Computed values

Compound; Case; Functional; Remark; QTAIM charge of the reacting Ta atom at the transition state [e]; QTAIM charge of the reacting N atom at the transition state [e]; QTAIM charge of the reacting S atom at the transition state [e]; QTAIM charge of the reacting H atom at the transition state [e]
bare cubic TaN(100), distorted; "reaction BuSH → SBu* + H* (by S-H scission, with the H going to the surface's N; BuSH = butanethiol), 1.54 nm² cell"; r²SCAN+rVV10; "a structure isn't fully relaxed; the ideal slab's distortion is peculiar to this cell"; 1.91; -1.74; -0.40; 0.27